tetragonal MnPd2Ga (I4/mmm, tetragonal), (100) surface, 7.9 Å slab; GGA-PBEsol; net magnetic moment μ 1.08 μ_B/atom
monoclinic RuFeIr3 (C2/m, monoclinic), (100) surface, 9.7 Å slab; TM; net magnetic moment μ 0.48 μ_B/atom
orthorhombic FePd6Au5 (Cmmm, orthorhombic), (010) surface, 17.9 Å slab; r²SCAN; net magnetic moment μ 0.39 μ_B/atom
Fe2CoPt2Ni (P4mm); r²SCAN; net magnetic moment μ 1.62 μ_B/atom
Ni8CuAu (C2/m); HSE (remark: doubtful: the cell isn't fully relaxed); net magnetic moment μ 0.74 μ_B/atom
tetragonal MoGaO4 (I41md, tetragonal), (110) surface, 4.6 Å slab; HSE03; net magnetic moment μ 0.17 μ_B/atom
trigonal Mn2SnF6 (P-31m, trigonal), (11-20) surface, 5.5 Å slab; HSE03; net magnetic moment μ 1.11 μ_B/atom
tetragonal FeCo2Al3 (P4/mmm, tetragonal), (101) surface, 5.4 Å slab; r²SCAN; net magnetic moment μ 0.81 μ_B/atom
MoCoGe, film with its surfaces parallel to the (001) planes, slab thickness of about 14 Å, indexed in the ordered cell, Mo atoms nearest the surface replaced with Hf; GGA-PBEsol; net magnetic moment μ 0.08 μ_B/atom
monoclinic Ti5FeN6 (C2/m, monoclinic), (010) surface, 8.9 Å slab; r²SCAN (remark: not the ground state); net magnetic moment μ 0.29 μ_B/atom
IrNi3Pd2 (Amm2); GGA-PBEsol; net magnetic moment μ 0.52 μ_B/atom
rhombohedral Ru2Co3Ni2 (R3m, rhombohedral), (11-20) surface, 3.8 Å slab; GGA-PBEsol; net magnetic moment μ 0.96 μ_B/atom
monoclinic FeCo8 (C2/m, monoclinic); HSE; net magnetic moment μ 1.99 μ_B/atom
rhombohedral CoPt2Ni (R-3m, rhombohedral), (11-20) surface, 5.3 Å slab; HISS; net magnetic moment μ 1.00 μ_B/atom
HfV2SnS8 (Pm), sheet, 1 layer; LDA; net magnetic moment μ 0.15 μ_B/atom
monoclinic TaNbVWTe8 (Cm, monoclinic); r2SCAN+rVV10; net magnetic moment μ 0.16 μ_B/atom
RuCoCu2 (P4/mmm), (110) surface, 8.8 Å film; LDA; net magnetic moment μ 0.56 μ_B/atom
hexagonal Y2RuFe3 (P63/mmc, hexagonal), (10-10) surface, 13.1 Å slab; r²SCAN; net magnetic moment μ 1.23 μ_B/atom
monoclinic VSnSe4 (C2/m, monoclinic); EV93; net magnetic moment μ 0.17 μ_B/atom
Hf5Mn4Ga (P4/mmm), (110) surface, 6.7 Å film; BLYP; net magnetic moment μ 0.66 μ_B/atom
FeTlO3 (R-3); MN15-L (remark: not the ground state); net magnetic moment μ 0.62 μ_B/atom
triclinic Mo3FeS4 (P-1, triclinic); GGA-PBEsol; net magnetic moment μ 0.43 μ_B/atom
cubic Cs2AgFeCl6, (110) surface, 14.3 Å slab; HSE (remark: not the ground state); net magnetic moment μ 0.50 μ_B/atom
monoclinic NiCu (C2/m, monoclinic), (001) surface, 11.5 Å slab; LDA; net magnetic moment μ 0.09 μ_B/atom
orthorhombic Fe2RuSn3 (Imma, orthorhombic); GGA-PBEsol; net magnetic moment μ 0.65 μ_B/atom
tetragonal CeNi2Si2 (I4/mmm, tetragonal), (100) surface, 6.0 Å slab; GGA-PBEsol; net magnetic moment μ 0.10 μ_B/atom
trigonal SrRuOsO6 (P312, trigonal), (11-20) surface, 7.9 Å slab; mBEEF (remark: doubtful); net magnetic moment μ 0.15 μ_B/atom
InNiF6 (R-3), (10-10) surface, 5.8 Å film; GGA-PBEsol; net magnetic moment μ 0.23 μ_B/atom
hexagonal Ru2IrCo (P-6m2, hexagonal); GGA-PBEsol; net magnetic moment μ 0.24 μ_B/atom
NpH2 (Fm-3m), (111) surface, 8.9 Å film; rVV10 (remark: not the ground state); net magnetic moment μ 1.32 μ_B/atom
Sc2MnGe2 (P4/mbm), (100) surface, 6.5 Å film; r2SCAN+rVV10 (remark: not the ground state); net magnetic moment μ 0.83 μ_B/atom
Rb4IrO4 (I4/m), (100) surface, 8.2 Å film; HSE (remark: not the ground state); net magnetic moment μ 0.33 μ_B/atom